Simulation summary

Task: estimate the PBEsol result for In<sub>2</sub>Al<sub>3</sub>PAs<sub>4</sub> (space group Imm2, No. 44) (remark: doubtful).
Answer: mean electronic relative permittivity 11.01 and long-wavelength refractive index (mean over directions) 3.318

Task: estimate the HSE06+BSE result for SiGeO<sub>4</sub> (space group I-4, No. 82).
Answer: binding energy of the lowest direct exciton 1.457 eV, energy of the lowest bright exciton 5.982 eV and refractive index at 589 nm with excitons 1.611

Task: estimate the r2SCAN result for hexagonal GaP (remark: doubtful).
Answer: electron effective mass 0.19 electron masses
As measured, GaP (F-43m) has an electron mass of 0.25 m_e (n-type, cyclotron mass, B along [100], pulsed-field cyclotron resonance).

Q: What does PBEsol give for ScFe<sub>2</sub>Ga<sub>4</sub> (space group I4/mmm, No. 139) (pressure: 8 GPa)?
A: The density of states within about 0.2 eV of the Fermi level is 0.594 states/eV per atom, the spin polarisation near the Fermi level is -3.32 % and the largest spin moment on one atom is 1.614 μB.

Task: estimate the PET-MAD-S 1.6 (machine-learned potential) result for FrNa2Ag3Sb2 (space group R-3m).
Answer: bulk modulus 19 GPa

Q: What does vdW-DF3-opt1 give for TaPd (space group R-3m, No. 166)?
A: The formation energy is -0.16 eV per atom.

Task: estimate the HSE06+D3(BJ) result for C<sub>2</sub>H<sub>12</sub>Al<sub>2</sub>N<sub>2</sub> (space group P2<sub>1</sub>/c, No. 14).
Answer: calculated band gap 5.81 eV

Q: What does PBEsol give for CoNi<sub>2</sub>Sn<sub>3</sub> (space group P-3m1, No. 164)?
A: The elastic constant C33 is 156.1 GPa, the elastic constant C44 is 26.67 GPa, the Poisson's ratio (Hill average) is 0.428, the longitudinal speed of sound in a polycrystal is 4.074 km/s, the transverse speed of sound in a polycrystal is 1.446 km/s and the elastic Debye temperature is 197.1 K.